{"formula": "amorphous Hf82Nb18 oxide", "xc": "r²SCAN", "remark": "a learned potential made the glass", "dielectric constant κ (static)": 19.812}
{"formula": "amorphous Ge21S44Te35", "xc": "r²SCAN+rVV10", "remark": "a learned potential made the glass; the alloy has partly unmixed", "static dielectric constant κ": 11.5}
{"formula": "glassy Si0.54Ge0.22Ti0.16B0.08Ox", "xc": "r²SCAN", "remark": "a learned potential made the glass", "dielectric constant κ (static)": 5.296}
{"formula": "amorphous Al62B38 oxynitride with 49% N", "xc": "r²SCAN", "remark": "a learned potential made the glass", "dielectric constant κ (static)": 7.923}
{"formula": "amorphous Hf82La9Sc9 oxide", "xc": "r²SCAN", "remark": "a learned potential made the glass", "dielectric constant κ (static)": 21.581}
{"formula": "glassy Zr0.61Nb0.2Hf0.19Ox", "xc": "r²SCAN", "remark": "a learned potential made the glass", "dielectric constant κ (static)": 23.683}
{"formula": "glassy Y0.39Si0.33Al0.28Ox", "xc": "r²SCAN", "remark": "a learned potential made the glass", "dielectric constant κ (static)": 10.839}
{"formula": "glassy Ge–Si–Te (32 at.% Ge, 18 at.% Si and 50 at.% Te)", "xc": "r²SCAN", "remark": "a learned potential made the glass", "dielectric constant κ (static)": 19.817}
{"formula": "glassy Ge–Si–Se (34 at.% Ge, 31 at.% Si and 35 at.% Se)", "xc": "r²SCAN", "remark": "a learned potential made the glass", "dielectric constant κ (static)": 14.566}
{"formula": "amorphous Zn71Ga29 oxide", "xc": "r²SCAN", "remark": "a learned potential made the glass", "dielectric constant κ (static)": 12.241}
{"formula": "amorphous Hf40Sc36Zr24 oxide", "xc": "r²SCAN", "remark": "a learned potential made the glass", "dielectric constant κ (static)": 23.081}
{"formula": "amorphous Sn46In32Zn22 oxide", "xc": "r²SCAN", "remark": "a learned potential made the glass", "dielectric constant κ (static)": 16.860}